First-principles data

MgGa2, (0001) film, about 10 Å thick / LDA (VWN) (remark: doubtful) / density of states within about 0.2 eV of the Fermi level: 0.447 states/eV per atom
monoclinic Y₅SiSe₅(100) slab (space group C2/m, monoclinic), 12.1 Å film / DFT-r2SCAN / density of states within about 0.2 eV of the Fermi level: 0.284 states/eV per atom
NiAu4 (space group I4/m), (110) surface, 8.9 Å film / DFT-r2SCAN / density of states within about 0.2 eV of the Fermi level: 0.542 states/eV per atom
TaRh2Al (space group I4/mmm) / DFT-PBEsol / density of states within about 0.2 eV of the Fermi level: 0.468 states/eV per atom / mean Fermi velocity: 3.522 10⁵ m/s / shear modulus (Hill average): 81.41 GPa / Young's modulus (Hill average): 219.2 GPa / elastic constant C11: 293.6 GPa / elastic constant C12: 211.2 GPa
cubic Sb₅Se₈(001) slab (space group F4̄3m, cubic), 17.5 Å film / DFT-HSE06 (remark: doubtful: the cells may differ in a second way, such as a distortion that only some of them made, so their differences needn't come from the stated change) / density of states within about 0.2 eV of the Fermi level: 0.192 states/eV per atom
W3Mo2 (space group R-3m), (0001) surface, 4.5 Å film / DFT-PBEsol / density of states within about 0.2 eV of the Fermi level: 0.882 states/eV per atom
tetragonal MgFe₄Sn₆(100) slab (space group I4̄2m, tetragonal), 9.8 Å film / HISS / density of states within about 0.2 eV of the Fermi level: 0.282 states/eV per atom / largest spin moment on one atom: 3.062 μB
monoclinic ZrNbSe₄ (space group P2/m, monoclinic) / HISS+SOC / density of states within about 0.2 eV of the Fermi level: 0.325 states/eV per atom